First-principles data

Task: estimate the DFT-r2SCAN result for T2-phase Nb5GeB2.
Answer: shear modulus G 150 GPa, modulus of elasticity in tension 366 GPa, Poisson's ratio 0.22, mass density 8.04 g/cc, K 221 GPa and A^U 0.05

Task: estimate the DFT-r2SCAN result for IrNiMg4 [P4/mmm, tetragonal].
Answer: shear modulus G 47.9 GPa, modulus of elasticity in tension 117 GPa, Poisson's ratio 0.22, mass density 5.79 g/cc, K 64.8 GPa and A^U 1.9

Task: estimate the DFT-r2SCAN result for Zn3Rh2MgSi2 [P3m1, trigonal].
Answer: shear modulus G 69.0 GPa, modulus of elasticity in tension 177 GPa, Poisson's ratio 0.28, mass density 6.73 g/cc, K 130 GPa and A^U 0.37

Q: What does DFT-r2SCAN give for B-type dysprosium disilicate?
A: The shear modulus G is 55.8 GPa, the modulus of elasticity in tension is 148 GPa, the Poisson's ratio is 0.33, the mass density is 6.26 g/cc, the K is 139 GPa and the A^U is 1.3.
Experiment gives Dy2Si2O7 (P-1) a density of 6.09 g/cm³ (type B (triclinic), powder, X-ray density).

Q: What does DFT-r2SCAN give for Ni4Ge3Si [P21/m, monoclinic]?
A: The shear modulus G is 75.3 GPa, the modulus of elasticity in tension is 195 GPa, the Poisson's ratio is 0.29, the mass density is 7.71 g/cc, the K is 155 GPa and the A^U is 1.5.

Q: What does DFT-r2SCAN give for Al2AgSrSi [Imm2, orthorhombic]?
A: The shear modulus G is 49.2 GPa, the modulus of elasticity in tension is 119 GPa, the Poisson's ratio is 0.21, the mass density is 4.43 g/cc, the K is 68.5 GPa and the A^U is 0.13.

Q: What does DFT-r2SCAN give for Y5Ru2O12 [C2/m]?
A: The shear modulus G is 79.4 GPa, the modulus of elasticity in tension is 206 GPa, the Poisson's ratio is 0.30, the mass density is 5.65 g/cc, the K is 172 GPa and the A^U is 0.35.

Q: What does r2SCAN+rVV10 give for La6P2Te3Se [C2/m, monoclinic]?
A: The shear modulus G is 37.1 GPa, the modulus of elasticity in tension is 94.1 GPa, the Poisson's ratio is 0.27, the mass density is 6.13 g/cc, the K is 67.6 GPa and the A^U is 1.8.